gas-phase conversion of Si(NH2)3(OCH3) to Si(NH2)4 via protonolysis by NH3 with release of CH3OH by CCSD(T)//ωB97X-D3(BJ) (remark: the same calculation in ωB97M-V missed its lab check on activation energies) -> ΔH‡ (298 K, singlet path, vs. separated reactants) 116.4 kJ/mol
rutile SnO2 [P42/mnm], Al on Sn's site next to Ga on Sn's site, charge -1, spin 1/2, about Cs symmetry, nucleus: Sn with 6 O at 2.05 to 2.09 Å, 4.79 Å from the atom with the most spin, mean of 2 alike by HSE06 (remark: the isotropic part lacks core polarization) -> tin-119 hyperfine tensor eigenvalue with the smallest absolute value 7.67 MHz, principal ¹¹⁹Sn hyperfine coupling constant of intermediate magnitude 9.94 MHz, A(¹¹⁹Sn) principal value (largest in magnitude) 9.99 MHz
amorphous In-Zn-O with In:Zn = 1:2, Zn atom (bonded to 4 O; 3.70 Å from the defect) at an O vacancy holding one H (charge +1; as H on metal; the missing O was bonded to 2 In and 2 Zn; nearest metals Zn at 1.9 Å, In at 2.3 Å, Zn at 2.6 Å, In at 2.7 Å and Zn at 3.1 Å) by HSE06 on r2SCAN geometries (remark: such values missed their lab check; a learned potential made the glass) -> C_Q(⁶⁷Zn) 15.3 MHz
elementary step H2O2* → OOH* + H* on CH2CHCHCH2-covered Mo(110) with 1.8 preadsorbed CH2CHCHCH2 per nm², A = 1.12 nm² by rev-vdW-DF2 (remark: this method missed its lab check on clean surfaces' barriers; the layer has a lower arrangement that the search missed; only an estimate, as no saddle converged; a reactant or product has no intact minimum; the clean surface's value is doubtful) -> transition-state energy relative to that on the clean surface, both referenced to the gas phase 0.29 eV
TaF5 on C2H5-covered, Al-terminated Al3Ta(110) (C2H5 coverage 2.9 nm⁻²), A = 1.4 nm² by optB88-vdW//rev-vdW-DF2 (remark: the same calculation in rev-vdW-DF2 missed its lab check on clean surfaces) -> Ead (negative = bound) -2.27 eV, weakening of adsorption relative to the clean surface (positive if weaker) 0.08 eV
monoclinic zirconium oxide, substitutional Pt on the Zr site (PtZr), charge -1, spin 1/2, about C1 symmetry, nucleus: O with 1 Pt at 1.99 Å and 2 Zr at 2.06 to 2.09 Å, 1.99 Å from the atom with the most spin by HSE06 (remark: this charge is never the stable one) -> isotropic hyperfine parameter a for ¹⁷O -6.19 MHz, ¹⁷O anisotropic hfi parameter (A∥ − a)/2 -2.36 MHz, ¹⁷O quadrupolar coupling constant CQ -6.01 MHz, quadrupolar asymmetry parameter ηQ 0.38, site spin magnetisation (Voronoi-cell integration) 0.011 electrons, PAW-sphere s spin population of the atom 0.001 electrons
(100) HfF4, ligand transfer F* + Al(CH3)3 → CH3* + AlF(CH3)2, which hands CH3 to a top Hf atom (originally bonded to 6 F; already with 1 CH3 in place of as many F), cell area 1.52 nm² by r2SCAN+rVV10 -> ΔZPE_ads (before reaction) 0.05 eV
clean AlN(10-10) surface, ordered monolayer of the alcohol C4H10O (R-OH → RO* + H*, R = butyl, H* on a surface anion), coverage 4.32 molecules nm⁻², 2 per surface cell by rev-vdW-DF2 -> number of gauche defects in the chains 0 per cell, average number of bonds between adsorbate and surface, Nb 1 per molecule, average adsorbate–substrate bond length d(O–Al) 1.75 Å
2H-MoS2 (P63/mmc) substitutionally doped with rhenium to 5.8×10²⁰ cm⁻³ (3.12% of the molybdenum sites), periodically doped bulk layered solid, neutral dopants, cell held at the pristine r2SCAN+rVV10 size and shape, no spin-orbit interaction by LAK on r2SCAN+rVV10 geometries (remark: the same calculation in HSE06 missed its lab check) -> computed shift in band-gap energy when the undoped host is given as many electrons, balanced by a uniform positive background charge -0.001 eV
clean InAs(110), etch step (*AsF)(*F)2InF → the surface without it + InF3(g) (InF3 leaving; once the site has reacted with 3 F2), cell area 1.57 nm² by rev-vdW-DF2//r2SCAN+rVV10 (remark: not checked against measurements) -> energy change of reaction through to fully separated products 1.77 eV, reaction energy of the product desorption step 1.78 eV
gaseous PdF(hfac), name: fluoro(hexafluoroacetylacetonato)palladium by ωB97M-V//ωB97X-D3(BJ) -> C(2p) character of the hole left by vertical ionisation 44 %, O(2p) character of the hole left by vertical ionisation 38 %, Pd(4d) character of the hole left by vertical ionisation 12 %, hole-orbital RMS radius (vertical ionisation) 1.9 Å
pristine Au(111), ordered monolayer of the sulfonic acid C4H10O3S (R-SO3H → RSO3* + ½ H2, R = butyl), coverage 3.92 molecules nm⁻², 2 per surface cell by optB88-vdW on rev-vdW-DF2 geometries (remark: not checked against measurements; without the herringbone reconstruction) -> reaction energy per molecule relative to the uncoated surface and gas-phase molecules (negative = favorable) -0.60 eV
molybdenum phosphide (MoP) [P-6m2, no. 187], Cr diffusion via vacancies, substitutional on the Mo site, paired with V_Mo by optB86b-vdW on r2SCAN geometries (remark: not checked against measurements) -> vacancy–solute binding energy, positive for attraction 0.02 eV
pristine Ru(0001), C atom (bonded to 3 H and C; one of 4 alike) of intact adsorbed Zr(NEtMe)4, surface coverage 0.63 nm⁻² by RPBE ΔSCF on r2SCAN+rVV10 geometries (remark: its lab check passed, but had no case like this) -> C 1s BE (vs. EF, one-point calibration to experiment) 284.69 eV
Ni2Si [Pnma], B migration by the interstitial mechanism by PBEsol on rescaled r2SCAN geometries (remark: not checked against measurements; reaching this path from the most stable site may cost more) -> migration energy Em within the (100) plane excluding ZPE 0.95 eV, diffusion barrier in the (100) plane with r2SCAN zero-point correction 0.93 eV
wurtzite GaN [P63mc], Be on Ga's site next to interstitial F, in its lowest form at each charge by HSE06 (remark: not checked against measurements) -> formation energy relative to the unstrained crystal at -1.5% hydrostatic volume strain, charge -1, Fermi energy at the valence band edge 83 meV, formation energy relative to the unstrained crystal at +1.5% hydrostatic volume strain, charge -1, Fermi energy at the valence band edge -85 meV, change in defect formation energy at -2% biaxial strain in the (001) plane for charge state -1, with the Fermi level at the VBM -292 meV, formation energy at -1% strain under [100] uniaxial stress relative to the unstrained crystal, charge state -1, energetically most favourable orientation, Fermi level at the valence band maximum -88 meV, formation energy at +1% strain under [100] uniaxial stress relative to the unstrained crystal, charge state -1, energetically most favourable orientation, Fermi level at the valence band maximum -9 meV